Calculated properties

In3BiTe4 (I4/mmm)
functional: PET-MAD-S 1.6 (machine-learned potential)
K0: 38 GPa

CaMg5InGa (C2/c), on the lattice of CaMg5AlGa
functional: PET-MAD-S 1.6 (machine-learned potential)
K0: 42 GPa

Ir4CuAl3 (Pmmm)
functional: PBEsol
K0: 251 GPa

ScIn6GaN8 (P3m1)
functional: SevenNet-0+D3(BJ) (machine-learned potential)
K0: 131 GPa

Yb3PbC (Pm-3m)
functional: SevenNet-0 (machine-learned potential)
remark: doubtful: the cell is unstable against strain in DFT
K0: 37 GPa

ScZrBi (I4/mmm)
functional: MACE-MPA-0 (machine-learned potential)
K0: 73 GPa

Sc2PdAl4Ge2 (I4/mmm)
functional: PET-OMat-S (machine-learned potential)
K0: 89 GPa

WPS5 (C2/c)
functional: PET-MAD-S 1.6 (machine-learned potential)
K0: 49 GPa